First-principles data

clean W(100) surface, one impact of a neutral 25 eV He atom, incident along the normal, on a line that passes 1.21 Å from W at the top and 1.58 Å from W at the top, slab at 0 K
functional: r²SCAN molecular dynamics
remark: the slab is thin for this impact; one trajectory, not a mean
kinetic energy of the atoms that stay (at the run's end, after 341 fs): 6.84 eV
gain in potential energy (at the run's end, after 341 fs): 12.37 eV
energy carried off by the damping that stands for the surrounding solid (at the run's end, after 341 fs): 6.09 eV

clean Cu(111) surface, one impact of a neutral 35 eV Ar atom, incident along the normal, on a line that passes 0.71 Å from Cu at the top and 1.90 Å from Cu at the top, slab at 0 K
functional: r²SCAN molecular dynamics
remark: one trajectory, not a mean
kinetic energy of the atoms that stay (at the run's end, after 537 fs): 5.46 eV
gain in potential energy (at the run's end, after 537 fs): 6.79 eV
energy carried off by the damping that stands for the surrounding solid (at the run's end, after 537 fs): 17.13 eV